First-principles data

1. β-calcium metal: r2SCAN meta-GGA (remark: not checked against measurements; the lattice has imaginary phonons at 295 K in one or more functionals) open-sheet share of the Fermi surface area 44 %, fraction of the total Fermi surface area in closed electron pockets 56 %
2. YNi₂Si₂ (No. 139): r2SCAN meta-GGA (remark: not checked against measurements) open-sheet share of the Fermi surface area 79 %, contribution of closed hole sheets to the total Fermi surface area 22 %
3. Y₂Rh₃Ge (No. 166): r2SCAN meta-GGA (remark: not checked against measurements) open-sheet share of the Fermi surface area 77 %, fraction of the total Fermi surface area in closed electron pockets 12 %, contribution of closed hole sheets to the total Fermi surface area 10 %
4. Ni5Al3 (Cmmm), with the a axis shorter than b: r2SCAN meta-GGA (remark: not checked against measurements) open-sheet share of the Fermi surface area 100 %
5. LuRu (Pm-3m): r2SCAN meta-GGA (remark: not checked against measurements) open-sheet share of the Fermi surface area 58 %, contribution of closed hole sheets to the total Fermi surface area 42 %
6. Al (Fm-3m): r2SCAN meta-GGA (remark: not checked against measurements) contribution of closed hole sheets to the total Fermi surface area 87 %, fraction of the total Fermi surface area in closed electron pockets 13 %
7. elemental tantalum (No. 229): r2SCAN meta-GGA (remark: not checked against measurements) open-sheet share of the Fermi surface area 48 %, contribution of closed hole sheets to the total Fermi surface area 52 %
8. ZrCo₃B₂ (No. 191): r2SCAN meta-GGA (remark: not checked against measurements; the lattice has imaginary phonons at 295 K in one or more functionals) open-sheet share of the Fermi surface area 82 %, fraction of the total Fermi surface area in closed electron pockets 10 %, contribution of closed hole sheets to the total Fermi surface area 7 %
9. tin monophosphide (No. 107): r2SCAN meta-GGA (remark: not checked against measurements) open-sheet share of the Fermi surface area 100 %
10. CsCl-type MgRh (Pm-3m): r2SCAN meta-GGA (remark: not checked against measurements) open-sheet share of the Fermi surface area 93 %, contribution of closed hole sheets to the total Fermi surface area 7 %
11. NiAs-type platinum monobismuthide (No. 194): r2SCAN meta-GGA (remark: not checked against measurements) open-sheet share of the Fermi surface area 62 %, fraction of the total Fermi surface area in closed electron pockets 29 %, contribution of closed hole sheets to the total Fermi surface area 9 %
12. Sc₂RuIn (No. 123): r2SCAN meta-GGA (remark: not checked against measurements) open-sheet share of the Fermi surface area 83 %, contribution of closed hole sheets to the total Fermi surface area 17 %